First-principles data

- bare Ru(0001), bis(hexafluoroacetylacetonato)copper adsorbed, 1.57 nm² cell: rev-vdW-DF2//r2SCAN+rVV10 (remark: this method missed its lab check on desorption; crowded by its periodic images; the adsorbed molecule has a nearly broken bond) molecular adsorption energy (negative if bound) -4.66 eV
- clean a-HfO2 surface, reaction MoF6 → MoF5* + F*, 1.19 nm² cell, gas at 10 Pa: transition-state theory on r2SCAN+rVV10 (remark: this method missed its lab check on sticking probabilities; a higher saddle may lie on the way; a lower, reacted state exists; an upper limit; no saddle was found; one patch of a glass that a learned potential made) log10 of the reaction probability per collision (250 °C) 0.0
- amorphous Si3N4 with surface densities of 4.3 NH2 and 4.3 NH per nm², tris(acetylacetonato)iridium adsorbed, 2.33 nm² cell: transition-state theory on r2SCAN+rVV10 (remark: not checked against measurements; one patch of a glass that a learned potential made; the slab has a lower form) Arrhenius activation energy of molecular desorption (250 °C) 0.96 eV, log10 of the prefactor of molecular desorption in s⁻¹ (250 °C) 19.2, log10 of the rate constant of molecular desorption in s⁻¹ (150 °C) 7.7, log10 of the rate constant of molecular desorption in s⁻¹ (250 °C) 10.0, log10 of the rate constant of molecular desorption in s⁻¹ (350 °C) 11.4, log10 of the rate constant of molecular desorption in s⁻¹ (450 °C) 12.5
- bare Cu(111) surface, reaction Hf(MeCp)2Me2 → Hf(MeCp)2Me* + Me* (Hf(MeCp)2Me2 = dimethylbis(methylcyclopentadienyl)hafnium) at a full inhibitor layer of aniline (bound by aniline → C6H6N* + ½ H2; 5.4 per nm²), 1.48 nm² cell: r2SCAN+rVV10 (remark: not checked against measurements; a higher saddle may lie on the way; a surface atom is drawn up, over an unknown barrier; from a constrained structure, not a true saddle) transition-state energy (relative to the separated reactants) 2.68 eV, activation barrier (from the adsorbed state) 3.20 eV, shift of the transition-state energy by the inhibitor (inhibited less uninhibited surface, each at its best site) 3.16 eV